First-principles data

Compound  System  Theory  Remark  Result
methylated amorphous SiO2 (a model of SiOCH), with 2.8 Si-CH3 and 1.4 OH per nm²  reaction O-H* + Ru(cymene)(chd) → O-Ru(cymene)(chd·H)* (Ru(cymene)(chd) = (1,3-cyclohexadiene)(p-cymene)ruthenium), 1.45 nm² cell, gas at 10 Pa  transition-state theory on optB88-vdW//r2SCAN+rVV10  r2SCAN+rVV10 missed its lab check on sticking probabilities; a lower path may exist; one patch of a glass that a learned potential made; the slab may have a lower form  Arrhenius activation energy of the reaction from the adsorbed state (250 °C) 0.93 eV; log10 of the rate constant of the reaction from the adsorbed state in s⁻¹ (250 °C) 3.0; log10 of the reverse rate constant in s⁻¹ (250 °C) 7.1; log10 of the forward rate per site in s⁻¹, ignoring the reverse reaction (250 °C) -1.3
Ru (0001), bare  reaction HfCp(NMe2)3 → C11H22HfN3* + H* (by C-H scission; HfCp(NMe2)3 = (cyclopentadienyl)tris(dimethylamido)hafnium) at a full inhibitor layer of aniline (bound by aniline → C6H6N* + ½ H2; 1.9 per nm²), less one molecule per cell,, at a gas pressure of 10 Pa, in a 1.57 nm² simulation cell  transition-state theory on optB88-vdW//r2SCAN+rVV10  not checked against measurements; with estimated vibrations  Arrhenius activation energy of the reaction from the adsorbed state (250 °C) 0.54 eV; log10 of the rate constant of the reaction from the adsorbed state in s⁻¹ (250 °C) 7.9; log10 of the reverse rate constant in s⁻¹ (250 °C) 3.5; log10 of the reaction probability per collision (250 °C) 0.0
a-Ta2O5 with an OH site density of 4.7 sites/nm²  reaction [C6H5N]H* + HfCl4 → [C6H5N]HfCl3* + HCl at a full inhibitor layer of aniline (bound by aniline + OH* → C6H6N* + H2O; 3.9 per nm²), at a gas pressure of 10 Pa, in a 1.27 nm² simulation cell  transition-state theory on ωB97M-V//r2SCAN+rVV10  not checked against measurements; one patch of a glass that a learned potential made; the slab has a lower form; with estimated vibrations  Arrhenius activation energy of the reaction from the adsorbed state (250 °C) 1.86 eV; log10 of the rate constant of the reaction from the adsorbed state in s⁻¹ (250 °C) -4.8; log10 of the reverse rate constant in s⁻¹ (250 °C) 10.6; log10 of the reaction probability per collision (250 °C) -15.8
Mo (110), bare  reaction MoOCl4 → MoOCl3* + Cl* at a full inhibitor layer of pyridine (bound by pyridine → C5H4N* + ½ H2; 4.6 per nm²), at a gas pressure of 10 Pa, in a 1.54 nm² simulation cell  transition-state theory on rev-vdW-DF2//r2SCAN+rVV10  not checked against measurements; a higher saddle may lie on the way; each molecule is taken to wait as the bound ion; from a constrained structure, not a true saddle; the adsorbed precursor is ionized, so this holds only at about one per cell; the top may be a constrained point on the way into the layer; with estimated vibrations  Arrhenius activation energy of the reaction from the adsorbed state (400 °C) 2.13 eV; log10 of the rate constant of the reaction from the adsorbed state in s⁻¹ (400 °C) -3.8; log10 of the forward rate per site in s⁻¹, ignoring the reverse reaction (400 °C) -3.8
a-TiO2 with an OH site density of 4.1 sites/nm²  reaction O-H* + Ru(tmm)(CO)3 → O-Ru(CO)3(tmm·H)* (Ru(tmm)(CO)3 = tricarbonyl(trimethylenemethane)ruthenium) at a full inhibitor layer of pyridine (bound by pyridine + H* → C5H6N*; 1.4 per nm²), at a gas pressure of 10 Pa, in a 1.46 nm² simulation cell  transition-state theory on rev-vdW-DF2//r2SCAN+rVV10  not checked against measurements; a higher saddle may lie on the way; an unconfirmed saddle; one patch of a glass that a learned potential made; the reference layer relaxed to a lower form; with estimated vibrations  Arrhenius activation energy of the reaction from the adsorbed state (250 °C) 0.99 eV; log10 of the rate constant of the reaction from the adsorbed state in s⁻¹ (250 °C) 3.8; log10 of the reverse rate constant in s⁻¹ (250 °C) 7.2; log10 of the forward rate per site in s⁻¹, ignoring the reverse reaction (250 °C) -4.8
bare TiN(100)  reaction [C4H10O3Si]H* + Ru(EtCp)2 → [C4H10O3Si]Ru(EtCp)* + EtCpH (Ru(EtCp)2 = bis(ethylcyclopentadienyl)ruthenium) at a full inhibitor layer of butyltrihydroxysilane (bound by Si(nBu)(OH)3 → SiC4H11O3* + ½ H2; 5.6 per nm²), 1.78 nm² cell, gas at 10 Pa  transition-state theory on optB88-vdW//r2SCAN+rVV10  not checked against measurements; from a constrained structure, not a true saddle; its electronic state is in doubt; with estimated vibrations  Arrhenius activation energy of the reaction from the adsorbed state (250 °C) 8.66 eV; log10 of the rate constant of the reaction from the adsorbed state in s⁻¹ (250 °C) -69.9
amorphous Si3N4 with 4.3×10¹⁴ cm⁻² NH2 and 4.3×10¹⁴ cm⁻² NH  reaction NH2* + benzotriazole → C6H4N3* + NH3, at a gas pressure of 10 Pa, in a 1.16 nm² simulation cell  transition-state theory on HSE06-D3(BJ)//r2SCAN+rVV10  r2SCAN+rVV10 missed its lab check on sticking probabilities; its edge-sharing tetrahedra may be unusually reactive; one patch of a glass that a learned potential made; the saddle may be that of another motion; the slab has a lower form  Arrhenius activation energy of the reaction from the adsorbed state (250 °C) 1.26 eV; log10 of the rate constant of the reaction from the adsorbed state in s⁻¹ (250 °C) 0.8; log10 of the reverse rate constant in s⁻¹ (250 °C) 3.8; log10 of the reaction probability per collision (250 °C) -6.2
amorphous HfO2 with 6.7 OH per nm²  reaction O-H* + HfCp2Cl2 → O-Hf(C5H5)Cl2* + CpH (HfCp2Cl2 = dichlorobis(cyclopentadienyl)hafnium) at a full inhibitor layer of acetic acid (bound by AcOH + OH* → C2H3O2* + H2O; 6.7 per nm²), less one molecule per cell,, 1.19 nm² cell, gas at 10 Pa  transition-state theory on optB88-vdW//r2SCAN+rVV10  not checked against measurements; a surface atom is drawn up, over an unknown barrier; from a constrained structure, not a true saddle; one patch of a glass that a learned potential made; the true top may be higher; with estimated vibrations  Arrhenius activation energy of the reaction from the adsorbed state (250 °C) 1.47 eV; log10 of the rate constant of the reaction from the adsorbed state in s⁻¹ (250 °C) -2.6; log10 of the reverse rate constant in s⁻¹ (250 °C) -4.6; log10 of the reaction probability per collision (250 °C) -12.0